Crystal; Space group; Method; Calculated band gap [eV]
Fr3Cu2AgSb2; C2/m; DFT-HSE06; 1.7